DFT results

SG4 predicts that Pb$_{2}$Mg$_{2}$SSe$_{3}$ in P4mm, #99 has a conduction-band effective mass of 0.24 m₀.